formula; system; functional; remark; result
Ga substituting for Hf near the a-HfO₂/a-InGaZn₄O₇ interface; layer: amorphous HfO₂, distance from interface 1: 0.7 Å, bonded atoms: 5 O; HISS; "one site in one model; a metastable level in HSE06; involves a charge at which the stack's own anions bond to each other; the same calculation in HSE06 missed its lab check"; E(+1/0) − E_V, with E_V of amorphous InGaZn₄O₇ 2.09 eV
N on O's site near the interface of amorphous Al2O3 on amorphous InGaZn4O7; 2.2 Å into the amorphous InGaZn4O7 from interface 1, at a site bonded to 4 Zn; TASK; "one site in one model; one charge is only metastable; the glass itself may hold the carrier; includes a wider rearrangement of the stack; not converged with the cell's size; the same calculation in HSE06 missed its lab check"; E(+4/+3) − E_V, with E_V of amorphous InGaZn₄O₇ -0.28 eV